Calculated properties

Task: estimate the rev-vdW-DF2 result for D022 titanium trialuminide (I4/mmm, no. 139).
Answer: cell volume per atom 15.8 Å³/atom

Task: estimate the DFT-PBEsol result for Ba2CuO2I (R-3m) (remark: without LO-TO splitting).
Answer: highest optical phonon frequency at Γ 643 cm⁻¹

Q: What does DFT-r2SCAN give for TiRhAl2 (P4/mmm, no. 123)?
A: The Debye temperature ΘD from the average sound velocity is 482.1 K.

Task: estimate the GW (G0W0@LDA) result for rubidium azide (P4/mmm, no. 123) (at 12 GPa).
Answer: theoretical bandgap 6.60 eV